Simulation summary

| formula | space group | system | functional | strain averaged over the two transverse directions [%] |
|---|---|---|---|---|
| matlockite-type BaFBr | P4/nmm | +1.2% uniaxial strain along [110] | DFT-PBEsol | -0.376 |